Computed values

Q: What does SCAN+rVV10 give for Sc2MoO6 in P42/mnm?
A: The CBM effective mass is 3.15 m0.

Q: What does PBEsol+D3(BJ) give for a 2D sheet of AlPSSi in #156 (2 layers)?
A: The CBM effective mass is 0.72 m0.

Q: What does HSE06+D3 give for a 2D sheet of AgGaP2S6 in #5 (2 layers)?
A: The CBM effective mass is 0.40 m0.

Q: What does PBEsol+D3 give for Na4TlI5 (sodium thallium iodide) in #71 (remark: doubtful)?
A: The CBM effective mass is 0.37 m0.

Q: What does r²SCAN give for AgGaP2Se6 in #5?
A: The CBM effective mass is 0.24 m0.

Task: estimate the PBEsol result for YCuS2 (yttrium copper sulfide) in #156.
Answer: CBM effective mass 0.66 m0

Q: What does SCAN+rVV10 give for Cu2S3SeSiZn in #8?
A: The CBM effective mass is 0.20 m0.

Task: estimate the r²SCAN result for Ag2HgI2S in #36.
Answer: CBM effective mass 0.27 m0

Task: estimate the BEEF-vdW result for IO2PbSb in #63.
Answer: CBM effective mass 0.37 m0

Task: estimate the HSE06+D3(BJ) result for HfSnPtSe6 (hafnium tin platinum selenide) in #146.
Answer: CBM effective mass 1.14 m0

Q: What does PBEsol give for CsH2PO4 in Fdd2?
A: The CBM effective mass is 0.47 m0.

Q: What does PBEsol give for Tl2ZnF4 in I4/mmm?
A: The CBM effective mass is 0.45 m0.